## AlCrO3 (R3c, No. 161), temperature: 600
Boltzmann equation in r2SCAN+U results
remark: without scattering by spins
r2SCAN+U direction-averaged lattice thermal conductivity κL at 600 K: 13.7 W/(m·K)
lattice thermal conductivity along the least conductive direction at 600 K (BTE, r2SCAN+U): 13.23 W/(m·K)
κ_lat anisotropy ratio (max/min) at 600 K from BTE calculations using r2SCAN with a Hubbard U correction: 1.10

## orthorhombic LaCrO3, temperature: 600
Boltzmann equation in r2SCAN+U results
remark: without scattering by spins
r2SCAN+U direction-averaged lattice thermal conductivity κL at 600 K: 3.20 W/(m·K)
lattice thermal conductivity along the least conductive direction at 600 K (BTE, r2SCAN+U): 2.74 W/(m·K)
κ_lat anisotropy ratio (max/min) at 600 K from BTE calculations using r2SCAN with a Hubbard U correction: 1.26

## V2SiO4 (Fd-3m, No. 227), temperature: 600
Boltzmann equation in r2SCAN+U results
remark: without scattering by spins
r2SCAN+U direction-averaged lattice thermal conductivity κL at 600 K: 15.1 W/(m·K)
lattice thermal conductivity along the least conductive direction at 600 K (BTE, r2SCAN+U): 15.07 W/(m·K)
κ_lat anisotropy ratio (max/min) at 600 K from BTE calculations using r2SCAN with a Hubbard U correction: 1.00

## monoclinic LaVO4, temperature: 600
Boltzmann equation in r2SCAN+U results
r2SCAN+U direction-averaged lattice thermal conductivity κL at 600 K: 1.44 W/(m·K)
lattice thermal conductivity along the least conductive direction at 600 K (BTE, r2SCAN+U): 1.32 W/(m·K)
κ_lat anisotropy ratio (max/min) at 600 K from BTE calculations using r2SCAN with a Hubbard U correction: 1.23
average phonon linewidth-to-frequency ratio at 600 K from the Boltzmann transport equation with r2SCAN+U: 6.31 %
coherence fraction κC/κL at 600 K (r2SCAN+U, BTE): 41.28 %